DFT results

| compound | case | method | remark | result |
|---|---|---|---|---|
| OOH adsorbed on Ru(0001) precovered with 5.9 CH3 per nm² | 1.02 nm² cell | r²SCAN+rVV10//rev-vdW-DF2 | the same calculation in rev-vdW-DF2 missed its lab check on clean surfaces; an adsorbed state may be short-lived | formation energy (against H2O(g) and H2(g)) 3.26 eV |
| cyclo[CCHCHCHCHCH] adsorbed on Si-terminated Mo3Si(110) precovered with 17.7 Si per nm² | A = 1.35 nm² | r²SCAN+rVV10//rev-vdW-DF2 | the same calculation in rev-vdW-DF2 missed its lab check on clean surfaces; the surface itself rearranges; the search may have missed a lower arrangement of the layer | formation energy (against CH4(g) and H2(g)) 6.74 eV; change in adsorption energy from the clean surface (positive if weaker) -0.29 eV |
| O vacancy near the amorphous Al2O3/amorphous SiO2 interface | 3.2 Å into the amorphous Al2O3 from interface 2, site bonded to 3 Al, E_F at the VBM of amorphous Al2O3, vs. O2 molecules | HISS | one site in one model; not converged with the cell's size; not checked against measurements | formation energy (charge +1) 2.87 eV |
| CH2CHCH adsorbed on Al/Cu-terminated θ-CuAl2(101) | - | rev-vdW-DF2 | this method missed its lab check | formation energy (against CH4(g) and H2(g)) 3.14 eV |
| interstitial O in amorphous In2O3 | at a site where it rests at charge 0 as a peroxide ion, with O bonded to In at 2.21 Å, In at 2.42 Å, and O bonded to In at 2.25 Å, In at 2.32 Å, In at 2.56 Å, Fermi level at the conduction band minimum, against ½O2 | r2SCAN | a learned potential made the glass; not checked against measurements, and a related check on crystals missed; one site in one model | formation energy (charge 0) 0.78 eV; formation energy (charge -2) -0.69 eV |
| SiH3SiH2 adsorbed on the Si-terminated (112) surface of tetragonal WSi2 precovered with Si at 14.5 nm⁻² | A = 1.24 nm² | optB88-vdW//rev-vdW-DF2 | the same calculation in rev-vdW-DF2 missed its lab check on clean surfaces; an adsorbed state may be short-lived; the search may have missed a lower arrangement of the layer | formation energy (against SiH4(g) and H2(g)) -1.05 eV; change in adsorption energy from the clean surface (positive if weaker) -0.07 eV |
| HCO adsorbed on Rh(211) precovered with 1.7 (MeCp) per nm² | 1.78 nm² cell | RPBE//rev-vdW-DF2 | the same calculation in rev-vdW-DF2 missed its lab check on clean surfaces; the layer rearranges into a lower form than its reference | formation energy (against CH4(g), H2O(g) and H2(g)) 1.54 eV |
| Ni(CH3CH(CH2)NCHCHNCH(CH3)CH3)(iPr-dad) adsorbed on Al-terminated NiAl(100) | iPr-dad: 1,4-diisopropyl-1,4-diazabutadiene | rev-vdW-DF2 | this method missed its lab check | formation energy (against Ni(s), CH4(g), NH3(g) and H2(g)) 9.48 eV |
| a Ga vacancy near the interface of pseudomorphic Al0.25Ga0.75N on GaN(0001) | 1.0 Å into the Al0.25Ga0.75N from interface 2, the N face, (000-1), of GaN against Al0.25Ga0.75N, at a site bonded to 4 N, Fermi level at the VBM of GaN, against α-Ga | HISS | one site in one model; the defect moves or rebonds away from this site; not converged with the cell's size; a hybrid's energy for a metal is a doubtful reference; not checked against measurements | formation energy (charge +3) 5.12 eV |
| NH2NH/Ir(111) with 1.2 EtCp nm⁻² preadsorbed | A = 1.61 nm² | r²SCAN+rVV10//rev-vdW-DF2 | the same calculation in rev-vdW-DF2 missed its lab check on clean surfaces | formation energy (against NH3(g) and H2(g)) 0.68 eV |
| N replacing Si near the interface of SiO2 on Si(001) | 8.9 Å into the Si from interface 1, at a site bonded to 4 Si, Fermi level at the VBM of Si, against N2 molecules and Si | HISS | one site in one model; not checked against measurements | formation energy (charge +1) 1.16 eV; formation energy (charge 0) 1.67 eV; formation energy (charge -1) 2.91 eV |
| an O vacancy near the interface of amorphous ZrO2 on amorphous SiO2 | 3.0 Å into the amorphous ZrO2 from interface 2, at a site bonded to 4 Zr, Fermi level at the VBM of amorphous ZrO2, against O2 molecules | HSE06 | one site in one model; a lower structure may be missing; not checked against measurements | formation energy (charge +2) -3.81 eV |
| Ru(cyclo[C(CH2CH2)CHCHCHCH]) on the mixed Al/Ru-terminated RuAl(110) surface | - | RPBE//rev-vdW-DF2 | the same calculation in rev-vdW-DF2 missed its lab check | formation energy (against Ru(s), CH4(g) and H2(g)) 8.65 eV |
| Ru(CO)2 adsorbed on Ru/Si-terminated CsCl-type RuSi(110) precovered with 8.2 SiCl per nm² | 0.97 nm² cell | rev-vdW-DF2 | this method missed its lab check on clean surfaces; the surface itself rearranges; the layer rearranges into a higher form than its reference, and a lower one may exist; the layer has a lower arrangement that the search missed; the search may have missed a lower arrangement of the layer; the layer is metastable | formation energy (against Ru(s), CH4(g), H2O(g) and H2(g)) 3.85 eV; change in adsorption energy from the clean surface (positive if weaker) 0.72 eV |
| As-vacancy defect near the interface of pseudomorphically strained In0.5Al0.5As on In0.5Ga0.5As(001) | 8.1 Å into the In0.5Al0.5As from interface 2, at a site bonded to 2 Al + 2 In, Fermi level at the VBM of In0.5Ga0.5As, against grey As | HISS | one site in one model; includes a wider rearrangement of the stack; not checked against measurements | formation energy (charge -2) 6.38 eV |
| F on O's site in amorphous Ga-Zn oxide (Ga:Zn = 1:5) | mean over 5 sites with 3 Zn around the defect's anion, Fermi level at the conduction band minimum, against ½F2 and ½O2 | HSE06 | a learned potential made the glass; not checked against measurements | formation energy (charge +1) -0.56 eV |
| interstitial hydrogen close to the interface between Al2SiO5 and GaN(0001) | 1.8 Å into the GaN from interface 1, the Ga face, (0001), of GaN against Al2SiO5, bonded to 1 N at charge +1, bonded to 1 Ga at charge -1, Fermi level at the VBM of GaN, against H2 molecules | HISS | one site in one model; the H stays a proton, with its electrons on the stack's own atoms; not checked against measurements | formation energy (charge 0) 2.17 eV |
| substitutional F on the O site in amorphous Ga-Zn-O (Ga:Zn = 2:1) | O site with bonds to Ga (1.80, 1.84 Å) and Zn (2.13 Å) before defect formation, ε_F at the CBM, μ = ½E(F2) and ½E(O2) | DD-PBE0 | a learned potential made the glass; not checked against measurements; one site in one model | formation energy (charge +1) 0.06 eV |
| V_O defect in the interface region of HfSiO4 on Si(001) | 2.9 Å into the amorphous HfSiO4 from interface 2, the lower (001) face of Si against HfSiO4, at a site bonded to 3 Hf, Fermi level at the VBM of Si, against O2 molecules | HSE06 | one site in one model; includes a wider rearrangement of the stack; the carrier is trapped on other atoms nearby; not converged with the cell's size; not checked against measurements | formation energy (charge +1) 4.97 eV |
| Si vacancy near the interface of a Hf0.5Zr0.5O2/SiO2 stack on Si(001) | upper Si(001)/SiO2 interface 1, 7.2 Å into the Si, site with 4 Si bonding partners, E_F at the VBM of Si, against Si | HSE06 | one site in one model; a nearby site is lower; a lower state of another sort isn't counted; not checked against measurements | formation energy (charge +2) 4.08 eV; formation energy (charge +1) 3.97 eV; formation energy (charge 0) 4.21 eV |
| interstitial hydrogen near the interface of SiO2 with Si0.75Ge0.25(001) pseudomorphically strained to Si | 0.6 Å into the amorphous SiO2 from interface 1, bonded to 1 Si at charge +1, bonded to 1 Si at charge -1, Fermi level at the VBM of Si0.75Ge0.25, against H2 molecules | r2SCAN | one site in one model; includes a wider rearrangement of the stack; not checked against measurements | formation energy (charge +1) -0.14 eV |
| SiH2CH3/NiSi2(111) (Si termination, CH3 precoverage 5.2 nm⁻²) | A = 1.15 nm² | optB88-vdW//rev-vdW-DF2 | the same calculation in rev-vdW-DF2 missed its lab check on clean surfaces | formation energy (against CH4(g), SiH4(g) and H2(g)) -0.27 eV; change in adsorption energy from the clean surface (positive if weaker) 0.25 eV |
| Hf(MeCp)(CH3) adsorbed on Hf/N-terminated HfN(100) | - | RPBE//rev-vdW-DF2 | the same calculation in rev-vdW-DF2 missed its lab check | formation energy (against Hf(s), CH4(g) and H2(g)) 6.99 eV |
| NH2NH on C6H6-precovered Mo(321) (1.2 C6H6/nm²) | A = 1.67 nm² | RPBE//rev-vdW-DF2 | the same calculation in rev-vdW-DF2 missed its lab check on clean surfaces | formation energy (against NH3(g) and H2(g)) 0.62 eV |
| substitutional Zn on an Al site near the amorphous Al2O3/amorphous InGaZn4O7 interface | 5.1 Å into the amorphous Al2O3 from interface 2, at a site bonded to 5 O, Fermi level at the VBM of amorphous InGaZn4O7, against hcp Zn and fcc Al | HISS | one site in one model; a hybrid's energy for a metal is a doubtful reference; not checked against measurements | formation energy (charge 0) 6.28 eV; formation energy (charge -1) 7.66 eV |
| interstitial O in amorphous In-Ga-O with an In/Ga atomic ratio of 1/1 | site that relaxes to a peroxide ion in charge state 0, with one O bonded to Ga at 1.94 Å and In at 2.27 Å and the second O to two Ga at 1.89 and 2.07 Å, E_F = E_CBM, μ referenced to ½O2 | HISS | a learned potential made the glass; not checked against measurements, and a related check on crystals missed; one site in one model | formation energy (charge 0) 0.72 eV; formation energy (charge -2) -1.39 eV |
| Zr(CH3) adsorbed on Al-terminated D023-ZrAl3(110) | - | optB88-vdW//rev-vdW-DF2 | the same calculation in rev-vdW-DF2 missed its lab check | formation energy (against Zr(s), CH4(g) and H2(g)) 0.43 eV |
| interstitial F in amorphous In-Ga-Zn oxide (In:Ga:Zn = 1:1:2) | at a site where it rests at charge -1 as a fluoride ion, with F bonded to In at 2.19 Å, In at 2.20 Å, Zn at 2.27 Å, Fermi level at the conduction band minimum, against ½F2 | HSE06 | a learned potential made the glass; not checked against measurements; one site in one model | formation energy (charge -1) -3.44 eV |
| Ni/Si-terminated NiSi(111) with adsorbed CN | - | RPBE//rev-vdW-DF2 | the same calculation in rev-vdW-DF2 missed its lab check | formation energy (against CH4(g), NH3(g) and H2(g)) 2.80 eV |
| O_i near the Al2O3/4H-SiC(0001) interface | 5.2 Å into the amorphous Al2O3 from interface 2, the C face, (000-1), of 4H-SiC against Al2O3, bonded to 2 Al at charge 0, bonded to 3 Al at charge -2, Fermi level at the VBM of 4H-SiC, against O2 molecules | HSE06 | one site in one model; its depth differs with its charge; not checked against measurements | formation energy (charge -2) 1.02 eV |
| H_i point defect near the interface of a-HfO2 on a-SiO2 | within amorphous HfO2, 4.0 Å off interface 1, attached to 1 O in charge state q = +2, to 3 Hf in charge state q = -1, electron chemical potential at the VBM of a-HfO2, H2 molecules as reference | HISS | one site in one model; the H stays a proton, with its electrons on the stack's own atoms; not checked against measurements | formation energy (charge 0) 2.47 eV |
| Mo((CH3)3CN)(N(CH3)2) adsorbed on Mo/Si-terminated tetragonal MoSi2(110) | - | rev-vdW-DF2 | this method missed its lab check | formation energy (against Mo(s), CH4(g), NH3(g) and H2(g)) 3.19 eV |